Simulation summary

trimolybdenum silicide (Pm-3n, #223), point defect Cr_Mo, chemical potentials bounded by the elemental phases or spontaneous vacancy formation, competing compounds not considered by r2SCAN (remark: not checked against measurements) -> solution energy (Mo-rich, Cr from bulk Cr) 0.53 eV, solution energy (Si-rich, Cr from bulk Cr) 0.09 eV
W2N (I41/amd), Fe on N's site by PBEsol on r2SCAN geometries (remark: not checked against measurements; the host's order may not be its lowest) -> solution energy (against bulk Fe and N2) 4.52 eV